First-principles data

| formula | symmetry | functional | formation energy per atom [eV/atom] |
|---|---|---|---|
| Sc5Y2N7 | C2/m | MACE-MPA-0 (machine-learned potential) | -1.85 |